| Formula | System | Functional | EA [eV] |
|---|---|---|---|
| platinum(IV) selenide | free-standing 2D crystal | GGA-PBE | 4.2 |